amorphous In-Ga mixed oxide with a molar In-to-Ga ratio of 3:1, In atom (bonded to 6 O; 3.58 Å from the defect) at an O vacancy holding one H (charge -1; as H on metal; the missing O was bonded to 3 In and 1 Ga; nearest metals Ga at 1.7 Å, In at 1.9 Å, In at 2.4 Å, In at 2.5 Å and In at 3.6 Å)
functional: r2SCAN
remark: not checked against measurements; a learned potential made the glass; it may ionize in a larger cell; metals trap two of the electrons, and in HSE06 such forms are almost never as stable as charge +1; without the cell's charged background, about 0.2 eV higher per unit of positive charge; with the core hole its sign may differ
initial-state ΔBE(In 1s) vs. the In mean in the defect-free film: 0.15 eV
initial-state chemical shift of the In 1s XPS binding energy from the same atom's defect-free value: 0.07 eV

reaction Mo(CH2CHCH2)Cp(CO)2* → Mo(CH2CHCH2)(CO)2* + (Cp)* on Mo(110) precovered with 1.1 (Cp) per nm², surface cell area 1.75 nm²
functional: harmonic transition-state theory on optB88-vdW//rev-vdW-DF2
remark: the same calculation in rev-vdW-DF2 missed its lab check on clean surfaces' barriers; the saddle has no imaginary mode on a rigid slab; a lower path may have been missed; DFT didn't follow the whole path; may be too fast, as any rise to the separated fragments isn't counted
decadic logarithm of the reactive sticking coefficient at 300 °C in the absence of blocking by the layer: 0.0

wurtzite aluminum nitride, Mg–vacancy defect pair (Mg_Al–V_Al), charge 0, spin 1, about Cs symmetry, nucleus: Al with 4 N at 1.85 to 1.90 Å, 4.65 Å from the atom with the most spin, mean of 2 alike
functional: DD-PBE0 on HSE06 geometries
remark: the ground state is unsure; may be spin-contaminated; the isotropic part lacks core polarization
isotropic component of the aluminum-27 hyperfine interaction: 14.7 MHz
b(²⁷Al) = (A∥ − A_iso)/2: -0.78 MHz

La substituting for Zr in amorphous Zr41Si11N48, average over sites
functional: r2SCAN
remark: a learned potential made the glass
Bader partial charge of lanthanum: 1.69 e
volume assigned to lanthanum by Bader partitioning of the charge density: 19.6 Å³
on-site magnetic moment of La: 0 μ_B
nearest-neighbor distance of La: 2.37 angstrom

a-La2Si2O7, one triplet O2 molecule, at one cell's bottleneck, in a ring of 4 La and 4 O atoms, centred 1.38 Å from the nearest atom of the undisturbed glass, closest contact O to O 2.40 Å
functional: r2SCAN on r2SCAN+rVV10 geometries
remark: not checked against measurements; a learned potential made the glass; bonds of the glass change; the search can miss sites where the gas takes an electron or reacts
permeation barrier (highest point on the lowest-barrier path through the glass, relative to the free gas): 1.97 eV
energy barrier for diffusion along the easiest path through the glass (highest point minus lowest-energy site): 1.20 eV

the aqueous cleavage of the Si-O bond of Si(OH)2F-OH by two HF, 3 further explicit waters, etchant at 1 mol/L, its parts already together, associative path
functional: PBE0-D3(BJ)/SMD//B3LYP-D4
remark: this method missed its lab check; the change with temperature is unreliable
log10 of the Eyring rate constant per bond (s⁻¹) at 80 °C and 1 M preassociated etchant: 4.5

otherwise H-covered Si(110), band of the Ge-Si stretch of SiH3 bonded to Ge (one mode per cell) at the reacting site after the step SiH4(g) → SiH3* + H* (at two bonded surface atoms (bare Ge and bare Ge)), 1.3 nm² cell
functional: r2SCAN+rVV10
remark: the product may have lower forms
band position (harmonic approximation): 341 cm-1
harmonic vibrational frequency upon H-to-D isotopic substitution: 329 cm-1

near-interfacial oxygen vacancy in the SiO2/Si(001) system, 5.9 Å into the amorphous SiO2 from interface 1, total charge 0, reaction: Si-Si + a free H atom → Si• + H-Si, or a bridge of H
functional: r2SCAN+rVV10
remark: one path at one site in one model; not checked against measurements
IS energy w.r.t. neutral site + H atom at infinite separation: -0.14 eV
EFS relative to neutral site + free H atom: -0.98 eV

the gas-phase dissociative electron attachment e⁻ + Ge(NH2)(dmamp) → Ge(dmamp)⁻ (rearranged) + NH2, dmamp: 1-dimethylamino-2-methyl-2-propoxo
functional: ωB97M-V//ωB97X-D3(BJ)
remark: not checked against measurements
minimum energy thermochemically required for the reaction at 0 K: 3.39 eV

amorphous Ga-Zn mixed oxide with a molar Ga-to-Zn ratio of 2:1, O atom (bonded to 3 Ga; 2.97 Å from the defect) at an O vacancy holding two H (charge 0; as two H on metals; the missing O was bonded to 2 Ga and 2 Zn; nearest metals Zn at 1.7 Å, Ga at 2.0 Å, Ga at 2.2 Å, Zn at 2.4 Å and Zn at 3.5 Å)
functional: HSE06 on r2SCAN geometries
remark: such values missed their lab check; a learned potential made the glass
¹⁷O QCC (C_Q): 5.52 MHz

elementary step NH3* → NH2* + H* on CO-covered Ir(111) with 7.8 preadsorbed CO per nm², surface cell area 1.03 nm²
functional: rev-vdW-DF2
remark: the layer rearranges into a higher form than its reference, and a lower one may exist
dTS(N-H), breaking bond: 1.72 angstrom
imaginary frequency of the transition state (magnitude, rigid slab): 707 cm-1
net adsorbate charge at the transition state from Bader analysis: -0.10 e
zero-point energy correction to the forward activation energy: -0.25 eV

α-quartz SiO2(0001) with 9.7 geminal silanols per nm², ordered monolayer of the aminosilane C11H19NSi (O-H* + R-SiMe2(NMe2) → O-SiMe2R* + HNMe2, R = benzyl), 3.25 molecules per nm², 2 per cell
functional: optB88-vdW on rev-vdW-DF2 geometries
remark: not checked against measurements
energy of reaction per attached molecule starting from the unfunctionalised substrate and the gas (negative if downhill): -0.70 eV

ordered Hf0.5Zr0.5O2 [No. 7], Al–Y defect pair (Al_Zr–Y_Hf), polar orthorhombic phase, Hf and Zr in alternate (001) planes, charge -1, spin 1/2, about C1 symmetry, nucleus: Zr with 7 O at 2.03 to 2.31 Å, 4.67 Å from the atom with the most spin
functional: r2SCAN on HSE06 geometries
remark: this charge is never the stable one
quadrupolar coupling constant of ⁹¹Zr: 24.2 MHz
atomic spin population (Voronoi partitioning): 0.001 electrons

Zn0.67Mg0.33O in the layered hexagonal phase constrained to stay flat, with Se replacing 8.33% of the anions, fully relaxed, single Zn32Mg16O44Se4 SQS
functional: PBEsol
remark: not checked against measurements
ΔE relative to wurtzite: 110.9 meV per formula unit

uncovered Al(100) substrate, one impact of a neutral 50 eV Ar atom, snapshot at peak force on a projectile launched straight down at a 0 K slab, toward a spot 0.1 Å from the highest Al atom, on a line 0.10 Å from a top Al and 1.90 Å from another Al 2.1 Å below the top
functional: RPBE on r2SCAN geometries
remark: not checked against measurements; one trajectory, not a mean
potential energy change ΔE_pot from the resting slab and far-off projectile: 21.63 eV

amorphous In-Ga-Zn oxide (In:Ga:Zn = 2:3:1), Ga atom (bonded to 4 O; 2.62 Å from the defect) at interstitial H (charge +1; as a hydroxyl; nearest metals Ga at 2.5 Å, Ga at 2.6 Å, Ga at 2.6 Å, Zn at 2.7 Å and In at 2.8 Å)
functional: LAK on r2SCAN geometries
remark: such values missed their lab check; a learned potential made the glass
C_Q (e²qQ/h) of ⁷¹Ga: -13.7 MHz